1. rhombohedral Ag2Te3 (R-3m): r²SCAN+rVV10 volume 25.4 Å³ per atom
2. GeSiB6 (Imma): DFT-HSE06 theoretical band gap 2.27 eV
3. orthorhombic HgCdSnS4 (Imma): r²SCAN+rVV10 volume 23.2 Å³ per atom
4. rhombohedral Mo8BS16Br3 (R32): r²SCAN with spin-orbit coupling valence-band-edge spin splitting calculated with r²SCAN 0.000 meV, r²SCAN linear spin-splitting constant α_VBM 0.00 eV Å, proportion of Rashba-type spin texture at the VB edge calculated with r²SCAN 0.00 %, r2SCAN spin splitting at the conduction band minimum 0.000 meV, r2SCAN VBM valley splitting 0.000 meV
5. BaSi(PO4)2 (C2/m): DFT-HSE06 theoretical min. direct gap 7.47 eV
6. CoNiAs4 (P21/c), double counting: fixed, bands: r2scan, kelvin: 600: r²SCAN+DMFT at 600 K with a fixed double counting resistivity change with the assumed scattering rate scaled by 0.1 88 %
7. tetragonal Ta4Pd5Sn5 (I-4): DFT-r2SCAN formation enthalpy -0.23 eV per atom
8. Hg (P6/mmm): r²SCAN+rVV10 net magnetization 0.00 μB per atom